First-principles data

Formula, Method, Remark, Result
pseudomorphic Al film on Nb(110), r2SCAN+rVV10, this method missed its lab check on wetting, "energy cost per film atom of growing monolayer 1 from strain-free bulk metal (negative when wetting is favoured) -0.75 eV; film growth energy per atom for monolayer 2, referenced to the relaxed bulk metal -0.05 eV; film growth energy per atom for monolayer 3, referenced to the relaxed bulk metal 0.06 eV; γ(1 ML/substrate) − γ(bare substrate), with μ_metal = E_bulk -1.57 J m⁻²; energy released per atom on forming the first monolayer from free gas-phase atoms (positive if exothermic) 4.49 eV; energy per atom to bury the first monolayer beneath the top substrate layer 0.53 eV"
pseudomorphic Mo film on Ta(110), rev-vdW-DF2, the same calculation in r2SCAN+rVV10 missed its lab check on wetting, "energy cost per film atom of growing monolayer 1 from strain-free bulk metal (negative when wetting is favoured) 0.10 eV; film growth energy per atom for monolayer 2, referenced to the relaxed bulk metal 0.08 eV; film growth energy per atom for monolayer 3, referenced to the relaxed bulk metal 0.08 eV; γ(1 ML/substrate) − γ(bare substrate), with μ_metal = E_bulk 0.21 J m⁻²; energy released per atom on forming the first monolayer from free gas-phase atoms (positive if exothermic) 6.66 eV; energy per atom to bury the first monolayer beneath the top substrate layer -0.20 eV"
pseudomorphic Au film on Mg(0001), rev-vdW-DF2, the same calculation in r2SCAN+rVV10 missed its lab check on wetting, "energy cost per film atom of growing monolayer 1 from strain-free bulk metal (negative when wetting is favoured) -0.25 eV; film growth energy per atom for monolayer 2, referenced to the relaxed bulk metal 0.22 eV; film growth energy per atom for monolayer 3, referenced to the relaxed bulk metal 0.12 eV; γ(1 ML/substrate) − γ(bare substrate), with μ_metal = E_bulk -0.46 J m⁻²; energy released per atom on forming the first monolayer from free gas-phase atoms (positive if exothermic) 3.62 eV; energy per atom to bury the first monolayer beneath the top substrate layer -0.52 eV"
pseudomorphic Ni film on Ir(111), rev-vdW-DF2, the same calculation in r2SCAN+rVV10 missed its lab check on wetting, "energy cost per film atom of growing monolayer 1 from strain-free bulk metal (negative when wetting is favoured) 0.03 eV; film growth energy per atom for monolayer 2, referenced to the relaxed bulk metal 0.13 eV; film growth energy per atom for monolayer 3, referenced to the relaxed bulk metal 0.22 eV; γ(1 ML/substrate) − γ(bare substrate), with μ_metal = E_bulk 0.06 J m⁻²; energy per atom to bury the first monolayer beneath the top substrate layer 0.00 eV"